Calculated properties

* Lu₄PdGa₁₂ [Im3̄m]: r2SCAN total magnetic moment per atom 0.00 μ_B/atom